First-principles data

| formula | space group | case | functional | remark | result |
|---|---|---|---|---|---|
| amorphous oxide of In and Zn in the atomic ratio 2:1 | - | O atom (bonded to 3 In and 1 Zn; 3.99 Å from the defect) at an O vacancy (charge 0; the missing O was bonded to 3 In and 1 Zn; nearest metals Zn at 1.8 Å, In at 1.8 Å, In at 2.5 Å, In at 2.7 Å and Zn at 3.8 Å) | r2SCAN meta-GGA | such values missed their lab check; a learned potential made the glass | nuclear quadrupole coupling constant C_Q of ¹⁷O 3.25 MHz; electric-field-gradient (EFG) asymmetry η 0.83 |
| Ga/V co-substituted Pca2₁ ZrO2 (Ga on 3.12% of cation sites, V on 3.12% of cation sites) | - | σ = 0, Zr30GaVO64 SQS (one configuration), monodomain, direction 1 = longest axis, direction 3 = +P defined from the fluorite structure | r2SCAN meta-GGA | not checked against measurements | C44 75 GPa; C55 62 GPa; C66 98 GPa |
| gas-phase pre-insertion complex of CuI and SiF2 leading to Cu(SiF2I) | - | spin multiplicity 1 | PBE0-D3(BJ)//ωB97X-D3(BJ) | not checked against measurements | enthalpy relative to the separated reactants at 298 K -135.7 kJ/mol |
| hydroxylated hexagonal La2O3(0001) (10.0 OH/nm²) | - | surface O atom (bonded to 3 La, and to Zr of the adsorbate; 0.4 Å below the adsorbate-free surface's top heavy atom) beside the adsorbed product of the step O-Zr(C5H5)(NMe2)2* + H2O → O-Zr(C5H5)(NMe2)(OH)* + HNMe2 (earlier: ZrCp(NMe2)3 binds at O-H and loses NMe2 as HNMe2), 0.83 nm⁻² coverage | r²SCAN ΔSCF on r²SCAN+rVV10 geometries | its lab check passed, but had no case like this; one of several forms of this termination; the surface is metastable, as it has a lower form; the product may have lower forms; a little less sure, as it converged slowly | O 1s core-level binding energy (CLBE, from the surface's pre-adsorption vacuum level, aligned to one measured peak) 532.29 eV |
| *SiF2I → *SiF2 + *I on Mo5Si3(110) (Si-terminated) | - | - | optB88-vdW//rev-vdW-DF2 | the same calculation in rev-vdW-DF2 missed its lab check | energy barrier for the surface reaction from the adsorbed initial state 0.23 eV |
| elementary step SiI2N(CH3)2* → SiIN(CH3)2* + I* at the Si/Ti-terminated (0001) surface of Ti5Si3 | - | - | RPBE//rev-vdW-DF2 | the program warned about an electronic state | energy barrier for the surface reaction from the adsorbed initial state 0.68 eV |
| otherwise clean InAs(110) surface | - | reaction AsH2C(CH3)3(g) + Cl* → AsHC(CH3)3* + HCl(g) (exchange with a surface group; the molecule's H atom bonds to the surface group's Cl atom, and the rest of the molecule stays on the surface) at a surface In atom, next to an H-covered As atom, in-plane cell area 1.57 nm² | HSE06-D3(BJ)//r²SCAN+rVV10 | not checked against measurements | precursor-state adsorption energy before reaction (negative = bound) -1.33 eV; net reaction energy including product desorption, from separated reactants to separated products 0.54 eV |
| isolated slab with 8 metal-atom layers built from bulk P42/nmc HfO2 in the (112) orientation | - | Miller indices based on a 3.6 × 3.6 × 5.2 Å unit cell, replacement of 3 O with 2 N, 1 such per 36 Å² cell on each surface | r²SCAN+rVV10 | not checked against measurements; it may have no barrier to the lower form; only metastable | cation interlayer relaxation Δd_1,2 vs. bulk (counted from the surface inward, top and bottom averaged) -22.1 %; cation interlayer relaxation Δd_2,3 vs. bulk (counted from the surface inward, top and bottom averaged) 8.7 %; cation interlayer relaxation Δd_3,4 vs. bulk (counted from the surface inward, top and bottom averaged) -0.9 %; cation interlayer relaxation Δd_4,5 vs. bulk (counted from the surface inward, top and bottom averaged) 1.8 % |
| bare (110) face of GaAs | - | surface As atom (bonded to 3 Ga, and to Ta of the adsorbate; 0.2 Å below the adsorbate-free surface's top heavy atom) beside intact adsorbed TaCl5, 0.74 nm⁻² coverage | PBEsol ΔSCF on r²SCAN+rVV10 geometries | its lab check passed, but had no case like this | As 3d5/2 chemical shift referenced to the substrate's own As 3d5/2 line 0.13 eV |
| H2O attack and B-N bond breaking in B(OH)2-NHBH2 (cluster representing boron nitride), in water | - | microsolvated by 3 additional waters, in pure water, associative channel, not the lowest located | ωB97M-V/SMD//B3LYP-D4 | this method missed its lab check; a structure keeps a stray imaginary mode | ΔG‡(25 °C, largest rise from reactants or any earlier minimum) 106.2 kJ/mol |
| amorphous Hf41Si11N48 with one added Sb atom | - | initially placed in the largest voids and relaxed, averaged over sites | r2SCAN meta-GGA | this method missed its lab check; a learned potential made the glass; single hops understate the barrier to diffusion | lowest hopping barrier (single jump) 2.19 eV; E_sol(TS) of the lowest-barrier hop, ref. bulk Sb 3.22 eV |
| AlSb (space group F-43m) doped with Cd to 1.1×10²¹ cm⁻³ (6.25% substitution of Al) | - | ordered neutral dopants, r2SCAN+rVV10 lattice parameters of the pristine host, spin-orbit coupling neglected | LAK on r²SCAN geometries | not checked against measurements | cell volume times rms matrix element of the dopant potential between valence states separated by 0.72 Å⁻¹ and lying 0.22 eV from the band edge 130 eV Å³ |
| single Ti atom adsorbed on the Ir(111) surface at a biaxial tensile strain of 1.5% | - | - | transition-state theory on r²SCAN+rVV10 | not checked against measurements | per-path rate constant for hopping in the lowest-barrier direction at 25 °C 82000 s⁻¹; per-path rate constant for hopping in the lowest-barrier direction at 100 °C 2.8e+06 s⁻¹; per-path rate constant for hopping in the lowest-barrier direction at 250 °C 1.6e+08 s⁻¹; per-path rate constant for hopping in the lowest-barrier direction at 400 °C 1.5e+09 s⁻¹ |
| Zn on Hf's site near the interface of amorphous HfO2 on amorphous InGaZnO4 | - | 2.6 Å into the amorphous HfO2 from interface 2, at a site bonded to 6 O | TASK | one site in one model; a metastable level in HSE06; the glass itself may hold the carrier; includes a wider rearrangement of the stack; involves a charge at which the stack's own anions bond to each other; not converged with the cell's size; the same calculation in HSE06 missed its lab check | (+1/0) charge transition level above the a-InGaZnO4 VBM 0.97 eV |
| Hf(NMe2)4 adsorbed on hydroxylated tetragonal SrTiO3(001), SrO-ended, with 3.3 OH that bridge two Sr and 3.3 lattice OH per nm² | - | molecular adsorption, coverage 0.83 nm⁻² | HSE06-D3//r²SCAN+rVV10 | not checked against measurements; the real surface's reconstruction is left out; the surface is metastable, as it has a lower form; a bond of the surface opens | E_ads (negative for stable adsorption) -2.27 eV |
| dizirconium silicide | I4/mcm | random distribution of Si on the Zr sublattice, Zr-site fraction 9%, overall site fraction 6.2/100 | DFT (PBEsol) | - | density of states at the Fermi level 0.52 states/(eV atom) |